DFT results

| crystal | system | theory | remark | net Ru growth per cycle (100 °C) [atoms/nm²] | net Ru growth per cycle (200 °C) [atoms/nm²] |
|---|---|---|---|---|---|
| thermally driven atomic layer deposition of ruthenium on its own (0001) surface with H2 dosed after Ru(cod)(CO)3 | doses: 10 Pa for 2 s then 100 Pa for 10 s, with 5 s purges, cod: 1,5-cyclooctadiene | a mean-field microkinetic model on r2SCAN+rVV10//rev-vdW-DF2 (worse than guessing on published processes) | this model missed its lab check; the model has no sink for the precursor's carbon, so any that stays limits growth; no growth of Ru; that may be false, as this functional puts deposition too far uphill | 0.00 | 0.00 |